Simulation summary

Calculations on Mn$_2$YBiO$_6$ in R3, no. 146 with PET-OMat-S (machine-learned potential) yield an elastic constant C44 of 59.80 GPa, a Poisson's ratio (Hill average) of 0.283, a longitudinal speed of sound in a polycrystal of 5.294 km/s, a transverse speed of sound in a polycrystal of 2.914 km/s and an elastic Debye temperature of 416.9 K.

Calculations on CuIn$_3$Sb$_2$S$_2$ in P$\bar{4}$m2, no. 115 with HSE12s (remark: without LO-TO splitting) yield a top optical phonon of 274 cm-1.

Calculations on Au2HgSiS2Se2 in Fmm2 (on the lattice of Ag2HgSiS2Se2) with HISS+SOC yield a theoretical smallest direct gap of 0.823 eV.

With HSE06, we obtain for K$_2$AuCl$_4$ in P4/mmm, no. 123 (remark: doubtful: a missing or small moment may come from starting with too little spin, or none) a theoretical band gap of 0.00 eV.

Calculations on Cd$_2$SnS$_3$ in Immm, no. 71 with r2SCAN yield a transverse speed of sound in a polycrystal of 2.400 km/s and an elastic Debye temperature of 286.3 K.

With PET-OMAD-S (machine-learned potential), we obtain for SrPb$_3$S$_4$ in Pm$\bar{3}$m, no. 221 an energy of formation of -0.98 eV/atom.

Calculations on InGa$_4$SbP$_4$ in Cm, no. 8 with r2SCAN yield a mean distance from Sb to its 4 nearest neighbours of 2.603 Å and a mean distance from P to its 4 nearest neighbours of 2.425 Å.

With PBEsol, we obtain for InGaZnO$_4$ in R3m, no. 160 (-4.5% uniaxial strain along [11-20], other dimensions held) a lowest optical phonon at the zone centre (negative if imaginary) of 80.56 cm⁻¹.